DFT results

With r2SCAN, we obtain for GaP (F-43m) with C on 3.12% of the P sites (7.7×10²⁰ cm⁻³) (periodic array of neutral dopants, at the undoped r2SCAN lattice, no spin-orbit coupling) (remark: not checked against measurements) a free-hole density normalized to the dopant density (p/N_dop) of 1.
Calculations on the reaction SiH3CH3* → CH3* + SiH3* on Si-terminated C54-TiSi2(111) precovered with 4.4 CH3CH(CH3)O per nm² (slab cell with a surface area of 1.36 nm²) with harmonic transition-state theory on optB88-vdW//rev-vdW-DF2 (remark: the same calculation in rev-vdW-DF2 missed its lab check on clean surfaces' barriers; the layer has a lower arrangement that the search missed; the surface itself rearranges; counts from the reactant's rearranged layer; the top may be too high, as its layer is in a higher form than the reactant's; the search may have missed a lower arrangement of the layer) yield a common logarithm of the reaction probability per surface collision from the gas phase at 300 °C, layer blocking not included of -20.7.
With LAK ΔSCF on r2SCAN geometries, we obtain for a metal with a share of the trapped electrons at an O vacancy holding one H (charge -1; with two electrons trapped on metals) in amorphous gallium zinc oxide with an atomic Ga:Zn ratio of 1:5 (remark: not checked against measurements; a learned potential made the glass; without the cell's charged background, about 0.2 eV higher per unit of positive charge; some sites may ionize in a larger cell; some sites aren't minima in HSE06; most sites are probably less stable than at charge +1) a Zn 2p binding energy minus its mean value in the defect-free film (averaged over 31 Zn sites) of -0.09 eV, a Zn 2p CLS (min. of 31 Zn sites, site BE minus average Zn BE in the defect-free film) of -0.72 eV, a highest zinc 2p binding-energy shift among the 31 sites occupied by zinc, with that element's mean in the defect-free film taken as zero of 0.59 eV, an average Zn 2p binding energy shift of the 3 Zn atoms coordinated by 2 O, with respect to the Zn average in the defect-free film of 0.07 eV, a ΔBE(Zn 2p) vs. the defect-free film's Zn mean, avg. of the 6 sites bonded to 2 O + 1 H of 0.15 eV and an average Zn 2p binding energy shift of the 19 Zn atoms coordinated by 3 O, with respect to the Zn average in the defect-free film of -0.20 eV.
With harmonic transition-state theory on RPBE//rev-vdW-DF2, we obtain for the surface step MoCl4* + Al* → MoCl3* + AlCl* on an Mo(321) slab carrying 5.4 preadsorbed Al atoms per nm² (slab cell with a surface area of 1.11 nm²) (remark: it may split as it lands; only an estimate, as no saddle converged; may be too fast, as any rise to the separated fragments isn't counted) a log₁₀(k1/s⁻¹), forward step, per site with θ = 1 for each adsorbed reactant, T = 200 °C of 6.8, a log₁₀(k1/s⁻¹), forward step, per site with θ = 1 for each adsorbed reactant, T = 300 °C of 7.9 and a log₁₀(k1/s⁻¹), forward step, per site with θ = 1 for each adsorbed reactant, T = 400 °C of 8.7.
Calculations on the reaction Sn(NMe2)4 → Sn(NMe2)3* + NMe2* (dissociative adsorption) on adsorbate-free (10-10) surface of wurtzite-type ZnO (in-plane supercell area 1.34 nm²) with HSE06-D3(BJ)//r2SCAN+rVV10 (remark: r2SCAN+rVV10 missed its lab check on barriers; a lower path may exist; charge probably enters the slab's conduction band, so it's sensitive to the k-mesh and method; crowded by its periodic images; the saddle may be that of another motion) yield a reverse barrier height Eb,rev of 1.06 eV.
Calculations on the reaction H2O(g) + CH3* → OH* + CH4(g) (exchange with a surface group; the molecule's H atom bonds to the surface group's C atom, and the rest of the molecule stays on the surface) at a surface Ga atom on otherwise adsorbate-free GaN(10-10) surface (neighbouring N site occupied by H, cell area 1.32 nm²) with rev-vdW-DF2//r2SCAN+rVV10 (remark: not checked against measurements) yield an overall reaction energy, from separated reactants to separated products of -0.77 eV.
Calculations on a free-standing (101) film of 6 cation layers cut from tetragonal (P42/nmc) ZrO2 (indexed on a 3.6 × 3.6 × 5.2 Å cell, bare, doped with 1 Mg for Zr and 1 O vacancy per 45 Å² cell, dopants in the outermost cation layer) with LDA on r2SCAN+rVV10 geometries (remark: not checked against measurements) yield a Mg solution energy with rocksalt MgO as source and monoclinic ZrO2 as sink of 0.353 eV per Mg and a vacuum-level step change ΔΔE_vac (doped minus undoped, dopant side minus opposite side) of -0.24 eV.
With HSE06-D3(BJ)//r2SCAN+rVV10, we obtain for the etch step (*Ge)(*GeH)2Ge(OCH3) + HCl(g) → (*Ge)(*GeH)GeCl(OCH3) + *GeH2 (HCl breaking the Ge-Ge chain bond) on slab of Ge(110) whose top-layer atoms are each capped with one H (A_cell = 1.36 nm²) (remark: not checked against measurements) an E_ads = E(surface + reactant) − E(surface) − E(reactant) of -0.37 eV and an energy of the product state with respect to the non-interacting reactants of 0.52 eV.
With PBEsol on rescaled r2SCAN geometries, we obtain for Cl bound to the Ti vacancy in C1 N1 Ti2 (I4_1/amd) (Cl coordinated by 5 Ti, 4 C and 5 N, host C shifted off its lattice sites) (remark: not checked against measurements; the lowest interstitial has a host atom off its site, which may take a high barrier to reach; in the undisturbed crystal it would dissolve less, bind to vacancies much more strongly and perhaps move faster; the small cell strains the interstitial, raising its energy) a ZPE-uncorrected E_bind(Cl_i–vacancy) with attraction taken as positive of 5.77 eV and a Cl–vacancy binding energy (relative to interstitial Cl, positive for attraction, with r2SCAN ZPE correction) of 5.78 eV.
With HSE06, we obtain for an interfacial N dangling bond backed by two Si and one Ga, with F added, in Si3N4 on the polar faces of Al0.25Ga0.75N (within amorphous Si3N4, 1.4 Å from interface 1 (Al0.25Ga0.75N (0001), metal face, against Si3N4)) (remark: one site in one model; a metastable level; the glass itself may hold the carrier; a lower structure may be missing; a nearby site is lower; a lower state of another sort isn't counted; the carrier is trapped on other atoms nearby; this method missed its lab check) a +1/0 trap level above the Al0.25Ga0.75N valence band edge of 0.68 eV.
With r2SCAN, we obtain for an O atom (bonded to 3 Ga; 3.03 Å from the defect) at an O vacancy (charge +2; the missing O was bonded to 1 In and 2 Ga; nearest metals Ga at 1.7 Å, Ga at 1.8 Å, In at 2.1 Å, Ga at 2.9 Å and Ga at 3.2 Å) in amorphous indium gallium oxide with an atomic In:Ga ratio of 1:1 (remark: not checked against measurements; a learned potential made the glass; includes a lasting rearrangement of the glass; without the cell's charged background, about 0.2 eV higher per unit of positive charge; with the core hole its sign may differ) an O 1s binding energy shift without final-state effects, relative to the O average in the defect-free film of 0.26 eV and an initial-state chemical shift of the O 1s XPS binding energy from the same atom's defect-free value of -0.21 eV.
With r2SCAN+rVV10 on rev-vdW-DF2 geometries, we obtain for an ordered monolayer of the phosphonic acid C6H2F5O3P (R-PO(OH)2 → RPO3H* + ½ H2, R = pentafluorophenyl) on bare NiAl(110) (remark: this kind of calculation missed its lab check) an optimal packing density among 2.89, 3.46 and 4.33 (lowest energy per molecule) of 4.33 molecules/nm².
Calculations on α-Ga2O3 (R-3c) with a 6.25% Nb fraction on the Ga sublattice (2.6×10²¹ cm⁻³) (neutral dopants arranged periodically, cell fixed to the undoped r2SCAN cell) with r2SCAN (remark: not checked against measurements; dopant states pin the Fermi level, so the carrier count is an estimate) yield a SOC-induced change in EF − E_CBM (undoped host, rigid-band approximation, same electron concentration) of 0.000 eV.
With PBE0-D3(BJ)/SMD//B3LYP-D4 with 12 explicit outer waters, we obtain for the aqueous half-reaction [TiF(OH)(H2O)4]²⁺ + H⁺ + e⁻ ⇌ [TiF(H2O)5]²⁺ (remark: the method's mean absolute error on like measurements is 0.19 V; a structure keeps a stray imaginary mode) a standard reduction potential on the SHE scale of 0.26 V.
Calculations on an O atom (bonded to 4 In; to 5 In without the defect; 2.74 Å from the defect) at an O vacancy holding one H (charge +1; as H on metal; the missing O was bonded to 3 In and 1 Ga; nearest metals Ga at 1.8 Å, In at 2.2 Å, In at 2.3 Å, In at 2.8 Å and Ga at 3.4 Å) in amorphous indium gallium oxide with an atomic In:Ga ratio of 3:1 with r2SCAN (remark: such values missed their lab check; a learned potential made the glass) yield a ¹⁷O NMR quadrupolar coupling parameter C_Q of -1.93 MHz and a ηQ of 0.48.
With rev-vdW-DF2//r2SCAN+rVV10, we obtain for the removal of one surface atom as SiCl(g) on H-terminated 4H-SiC(0001) (one H per top Si) with 3.1 H per nm² replaced by Cl (0.98 nm² slab cell) (remark: not checked against measurements; an upper bound; on the hexagonally stacked one of this polytype's two terraces) a ΔE_rem (minimum over sites found, any ligands supplied by the surface) of 9.23 eV.